- oxygen vacancy with incorporated sulfur near the interface between amorphous Al<sub>2</sub>O<sub>3</sub> and the amorphous SiO<sub>2</sub> beneath it, 0.6 Å into the a-Al<sub>2</sub>O<sub>3</sub> from interface 1: r2SCAN (remark: one site in one model; not checked against measurements) passivation ΔE (exothermic negative) for atom exchange with orthorhombic S<sub>8</sub>, Fermi level at mid-gap in amorphous Al<sub>2</sub>O<sub>3</sub> -1.42 eV, passivation energy by reaction with H<sub>2</sub>S and release of H<sub>2</sub>, negative if exothermic, Fermi level at midgap of amorphous Al<sub>2</sub>O<sub>3</sub> -1.14 eV
- oxygen vacancy with incorporated sulfur near the interface between amorphous HfO<sub>2</sub> and the amorphous In<sub>2</sub>O<sub>3</sub> beneath it, 6.5 Å into the a-In<sub>2</sub>O<sub>3</sub> from interface 1: HISS (remark: one site in one model; a lower structure may be missing; not checked against measurements) passivation ΔE (exothermic negative) for atom exchange with orthorhombic S<sub>8</sub>, Fermi level at mid-gap in amorphous In<sub>2</sub>O<sub>3</sub> 0.14 eV, passivation energy by reaction with H<sub>2</sub>S and release of H<sub>2</sub>, negative if exothermic, Fermi level at midgap of amorphous In<sub>2</sub>O<sub>3</sub> 0.64 eV